DFT results

monoclinic Ge3 Pt6 Si1 in C2/m, ε_[100] = +0.8%, uniaxial / PET-OMAD-S (machine-learned potential) / minimum optical phonon frequency ω_min at the Γ point (imaginary modes negative): 53.40 cm-1
KNaZn2P2 in P4mm / DFT (LDA) / minimum optical phonon frequency ω_min at the Γ point (imaginary modes negative): 100.2 cm-1
NaAgMgSiTe4 in I-4 / HISS / minimum optical phonon frequency ω_min at the Γ point (imaginary modes negative): 30.12 cm-1
cubic Ag1 Cu4 Nb1 in F-43m / PET-OMAD-S (machine-learned potential) / minimum optical phonon frequency ω_min at the Γ point (imaginary modes negative): 81.39 cm-1
monoclinic Cu2 Ga2 Se1 Te3 in C2, under biaxial strain of -2.4% in the (001) plane / DFT-PBEsol / minimum optical phonon frequency ω_min at the Γ point (imaginary modes negative): 54.07 cm-1
triclinic Al2 Cd1 Cl8 Zn1 in P1 / rVV10 / minimum optical phonon frequency ω_min at the Γ point (imaginary modes negative): 32.43 cm-1
monoclinic As1 Ga1 Na1 in C2/m / DFT-PBEsol / minimum optical phonon frequency ω_min at the Γ point (imaginary modes negative): 77.97 cm-1
trigonal Ge1 Sn1 in P-3m1, P = 2 GPa / vdW-DF3-opt1 / minimum optical phonon frequency ω_min at the Γ point (imaginary modes negative): 29.42 cm-1
orthorhombic Ca1 O8 Se1 Zr2 in Cmmm / MACE-MPA-0 (machine-learned potential) / minimum optical phonon frequency ω_min at the Γ point (imaginary modes negative): 89.81 cm-1
D019 Fe3Ga in P63/mmc, +0.8% biaxial strain in the (10-10) plane / PET-OMat-S (machine-learned potential) / minimum optical phonon frequency ω_min at the Γ point (imaginary modes negative): 120.5 cm-1
rhombohedral Al5 As2 P3 in R3m, under biaxial strain of -1.5% in the (0001) plane / DFT-PBEsol / minimum optical phonon frequency ω_min at the Γ point (imaginary modes negative): 56.55 cm-1 / mean high-frequency relative permittivity: 8.717 / direction-averaged n(0): 2.953 / Δn (n_e − n_o): 0.025
cubic Co1 Fe1 Ge1 V1 in F-43m, keeping the VFeCoSi lattice / SevenNet-l3i5 (machine-learned potential) / minimum optical phonon frequency ω_min at the Γ point (imaginary modes negative): 83.82 cm-1